Calculated properties

Y₃ScO₆ (Cmc2₁) by B1WC -> calculated width of the largest electronic gap close to E_F 5.231 eV, calculated energy gap between occupied and unoccupied states 5.231 eV
SrSnP₂O₈ (C2/m), Si-for-P substitution, 1/6 substitution by HSE06 -> calculated width of the largest electronic gap close to E_F 3.618 eV, calculated energy gap between occupied and unoccupied states 2.249 eV, total spin moment m_s of the cell 1 μB, largest single-site spin moment (m_max) 0.724 μB [measured: undoped SrSnP2O8 (phase not stated): optical gap 3.76 eV (UV absorption edge, UV-Vis absorption)]
Zn2TiO4 (P4322) by DD-RSH-CAM -> calculated width of the largest electronic gap close to E_F 5.763 eV, calculated energy gap between occupied and unoccupied states 5.763 eV [measured: Zn2TiO4 (cubic inverse spinel, Fd-3m): optical gap 3.56 eV (direct Tauc plot, phase assigned within multiphase powder, diffuse reflectance Tauc plot)]
Ag₂S₂O₇ (P1̄), Cu-for-Ag substitution (5-fold site), 1/8 substitution by PBEsol -> calculated width of the largest electronic gap close to E_F 1.579 eV, calculated energy gap between occupied and unoccupied states 1.579 eV
ordered Cd₀.₈Zn₀.₂Te (Cm), neutral Te vacancy defect (site 1 of 5), 30-site supercell by vdW-DF -> calculated width of the largest electronic gap close to E_F 1.259 eV, calculated energy gap between occupied and unoccupied states 1.259 eV [measured: Cd0.8Zn0.2Te (alloy, F-43m): optical gap 1.57 eV (300 K, transmission cut-on energy, optical transmission)]
Ga₇P₆As (Cm), Se-for-P substitution (site 1 of 6), 1/12 substitution by HSE06 (remark: doubtful: the k-mesh, or the interpolation on it, may be too coarse) -> calculated width of the largest electronic gap close to E_F 1.900 eV
RaHfO3 (Pm-3m), Sr substituting for Ra, 1 in 8 by rMGGAC -> calculated width of the largest electronic gap close to E_F 4.346 eV, calculated energy gap between occupied and unoccupied states 4.346 eV
BeCd₂SeTe₂ (Imm2), neutral Te vacancy defect (next to 2 Be and 2 Cd), 30-site supercell by HSE06 -> calculated width of the largest electronic gap close to E_F 2.207 eV, calculated energy gap between occupied and unoccupied states 2.207 eV